First-principles data

With r2SCAN, we obtain for a dilute Au dopant in PtB [#166] an enthalpy of solution of Au substituting for Pt of 0.84 eV, a ΔH_sol(Au on Pt site) at saturation of 0.84 eV, a misfit volume of substitutional gold on the platinum sublattice of 1.3 Å^3 and a solute–vacancy binding energy of Au substituting for Pt of 0.46 eV.